According to HSE06, monoclinic Y5Os2O12 (space group C2/m) has a sizes of the largest moments within atomic spheres (Os) of 0.76 μB and a sizes of the largest moments within atomic spheres (O) of 0.12 μB.
According to HSE06, triclinic C24H24Cl6Cu2N4O8 (space group P-1) has a sizes of the largest moments within atomic spheres (Cu) of 0.76 μB.
According to HSE06, triclinic Cu2V3(P5TeO20)(PO4) (space group P1) has a sizes of the largest moments within atomic spheres (V) of 1.54 μB and a sizes of the largest moments within atomic spheres (Cu) of 0.79 μB.
At the HSE06 level, rhombohedral potassium nickel phosphate (space group R-3) shows a sizes of the largest moments within atomic spheres (Ni) of 1.74 μB.
At the HSE06 level, Ce2SmY3N6 (space group C2/m) (remark: 4f moments left out) shows a sizes of the largest moments within atomic spheres (Ce) of 0.80 μB.
According to HSE06, monoclinic MgFeF5 (space group P21/c) has a sizes of the largest moments within atomic spheres (Fe) of 4.07 μB and a sizes of the largest moments within atomic spheres (F) of 0.12 μB.
According to HSE06, orthorhombic K2UBr5 (space group Pnma) has a sizes of the largest moments within atomic spheres (U) of 2.79 μB.
At the HSE06 level, BiFeTaO6 (space group P42nm) shows a sizes of the largest moments within atomic spheres (Fe) of 4.06 μB, a sizes of the largest moments within atomic spheres (O) of 0.18 μB and a sizes of the largest moments within atomic spheres (Bi) of 0.10 μB.